Computed values

| Crystal | System | Theory | Remark | Result |
|---|---|---|---|---|
| otherwise hydrogen-covered silicon (110) face | band of the Si-H stretch of SiH bonded to three Si (3 modes per cell) at the reacting site after the step SiH2Cl2(g) → SiHCl2* + H* (at two bonded surface atoms (bare Si and bare Si)), 1.3 nm² surface cell | GGA-PBEsol | the product may have lower forms | average bond length for the stretching mode 1.506 Å |
| amorphous SiO$_2$ with 4.1 OH/nm² | band of the C-H stretch of CH2 bonded to C and N (the higher in wavenumber of 2 such; one mode per cell) at the reacting site before the step O-H* + O-Hf(NEtMe)3* → (O)2Hf(NEtMe)2* + HNEtMe (earlier: Hf(NEtMe)4 binds at O-H and loses NEtMe as HNEtMe), 1.5 nm² surface cell | r2SCAN+rVV10 | one small patch, and a learned potential made the glass | average bond length for the stretching mode 1.099 Å; interatomic force constant along the bond axis, from the Cartesian Hessian 28.1 eV/Å² |
| β-Si$_3$N$_4$(0001) with 6.0 NH$_2$/nm² and 6.0 NH/nm² | band of the C-H stretch of CH3 bonded to N (the higher in wavenumber of 2 such; 2 modes per cell) at the reacting site after the step N-H* + SiMe3(NMe2) → N-SiMe2(NMe2)* + CH4, 1.5 nm² surface cell | rev-vdW-DF2 | the product may have lower forms | average bond length for the stretching mode 1.108 Å |
| AlN(0001), with three F for every four top Al atoms | band of the Al-F stretch of F bonded to Al (3 modes per cell), 1.0 nm² cell | r2SCAN+rVV10 | the slab has an unscreened polarization field | average bond length for the stretching mode 1.671 Å; interatomic force constant along the bond axis, from the Cartesian Hessian 23.5 eV/Å² |